Calculated properties

We ran r2SCAN+U shifted to the HSE06 gap on NiCaGe2O6 (space group P21/c) and found that its static refractive index n(0) is 1.84, its electronic part of the relative permittivity (ε_el) is 3.39, its RI at 589 nm is 1.87, its optical birefringence (λ → ∞) is 0.028, its 589 nm birefringence is 0.030 and its Abbe number V_d is 43.